Computed values

According to ωB97M-V/SMD//B3LYP-D4, the second reaction intermediate (IM2) in the aqueous-phase Si–O scission of the SiO2 model cluster Si(OSiH3)2(OH)-OSiH3 by NH3 (3 further explicit waters, etchant at 1 mol/L, associative path; at this point: adduct) has a Si(central)–O(leaving) Wiberg index of 0.58, a q_IAO(central Si) of 1.79 e, an IAO partial charge of the leaving oxygen atom of -1.02 e and a Wiberg bond index (WBI) for the new Si-N bond of 0.44. At the DD-PBE0 on HSE06 geometries level, Zn on the Ga site (Zn_Ga) in beta-Ga2O3 (C2/m) (charge 0, spin 1/2, on the Ga site with 4 O at a mean 1.84 Å, about Cs symmetry, nucleus: O with 1 Zn at 2.02 Å and 2 Ga at 2.04 to 2.05 Å, with the most spin) shows a ¹⁷O isotropic hyperfine coupling constant of -53.4 MHz, a ¹⁷O anisotropic hfi parameter (A∥ − a)/2 of -130 MHz, a ¹⁷O quadrupole coupling constant of -13.9 MHz and a site spin magnetisation (Voronoi-cell integration) of 0.883 electrons.